Computed values

Calculations on the (001) facet of diamond cubic Si [Fd-3m] (10.9 Å slab, dangling bonds saturated with H) with r²SCAN (remark: doubtful: it includes the strain energy of another functional's geometry) yield a surface energy referenced to the bulk and molecular H2 of 0.523 J m-2.
Calculations on F_O in beta-NOTa (1 out of 8) with GGA-PBEsol yield a calculated largest gap near E_F of 1.873 eV and a calculated ε(lowest unoccupied) − ε(highest occupied) of 0.000 eV. Experiment gives undoped NOTa (P21/c) a band gap of 2.5 eV (approximate value).
Calculations on Va_N^× (site 1 of 4) in GaIn3N4 [R3m] (32-atom host supercell) with GGA-PBEsol yield an average outward displacement of the defect's nearest neighbors of -0.069 angstrom and a largest host-atom relaxation distance of 0.074 angstrom.
Calculations on an ultrathin sheet of FePSe3 [R-3] (3 monolayers) with PBE+D3(BJ) (remark: doubtful) yield a density of electronic states g(E) within roughly 0.2 eV on either side of the Fermi level of 0.471 states/eV per atom.
Calculations on S8Sn2TiZr [P2/m] with rev-vdW-DF2 (remark: doubtful: it includes the strain energy of another functional's geometry) yield an E_form of -0.97 eV per atom.
With r²SCAN, we obtain for the (001) facet of FeB-type NiY (5.4 Å thin film) (remark: doubtful: it includes the strain energy of another functional's geometry) a surface energy σ of 1.30 J m-2.
With HSE06@PBE, we obtain for HfSnS3Se [P3m1] a calculated largest gap near E_F of 1.203 eV and a calculated ε(lowest unoccupied) − ε(highest occupied) of 1.203 eV.
Calculations on the (11-20) surface of hcp Ru [P63/mmc] (4.1 Å film) with GGA-PBEsol yield a work function φ of 4.21 eV. As measured, Ru (hexagonal close packed, P63/mmc) has a work function of 4.71 eV.
Calculations on GeO8Si2Sn [P1] with PBE+D3(BJ) yield an E_form of -2.01 eV per atom.
Calculations on a neutral C vacancy (site 4 of 5) in SnSi4C5 [P3m1] (30-atom cell, from the pure elements) with BLYP (remark: doubtful: it includes the strain energy of another functional's geometry) yield an energy of formation of 4.55 eV.
Calculations on an ultrathin sheet of HfSeTe [P3m1] (3 monolayers) with optB88-vdW (remark: doubtful) yield a work function φ of 4.96 eV.
With GGA-PBE, we obtain for PTa [Fdd2] a lattice constant a of 4.720 angstrom, a unit cell dimension b of 4.721 angstrom, a length of lattice vector c of 11.40 angstrom, a crystallographic density D_x of 11.08 g/cc, a nearest-neighbor distance averaged over all atoms of 2.532 angstrom and a mean Ta–neighbor distance (6 nearest neighbors) of 2.539 angstrom. As measured, PTa (I41md) has a density of 11.1 g/cm³.